MgTiCuZn (F-43m, #216), under biaxial strain of +2% in the (110) plane / SevenNet-l3i5 (machine-learned potential) / lowest optical phonon at the zone centre (negative if imaginary): 107.4 cm⁻¹